First-principles data

crystal, space group, functional, result
NaIr₂GaAs, No. 129, r2SCAN, net magnetization 0.0 Bohr magnetons per atom
LuFe₄B(213̄1) surface, No. 191, r2SCAN, γ_surf 2.5 J/m2
BaCaTi2O6, I4mm, HSE06, net magnetization 0.0 Bohr magnetons per atom
La₃AlO₆, No. 148, HSE06, net magnetization 0.0 Bohr magnetons per atom
Li3YMg4, P4/mmm, r2SCAN, "300 K resistivity of 8-nm-wide square nanowires from r2SCAN, corrected for spin-orbit interaction where applicable 24.3 micro-ohm cm; Drude relaxation time at 300 K (r2SCAN, with any spin-orbit correction) 12.3 fs; phonon-limited resistivity at 77 K from the Ziman formula (r2SCAN, including any spin-orbit correction) 2.56 micro-ohm cm; r2SCAN plasma energy including any spin-orbit correction 4.91 eV; (1/ρ)(dρ/dT) of the phonon-limited resistivity at 300 K in r2SCAN with any SOC correction 0.368 % per K; resistivity anisotropy ρ_max/ρ_min 1.81"
SrCaSn, Pnma, r2SCAN+rVV10, mass density 3.95 g/cc; E_hull (compound itself excluded from the hull) -36 meV/atom; cohesion energy 3.35 eV atom⁻¹
Ag2Pd14Te9, I4/m, r2SCAN, "r2SCAN BTE mean free path Λ50 at 50% thermal conductivity accumulation at 300 K 16.0 nm; τ_4ph⁻¹/τ_tot⁻¹ for heat-carrying modes (r2SCAN-BTE, T = 300 K) 10.8 %"
Ca2GaIrO6, P21/c, r2SCAN, mass density 6.50 g/cc; E_hull (compound itself excluded from the hull) 29 meV/atom; cohesion energy 5.28 eV atom⁻¹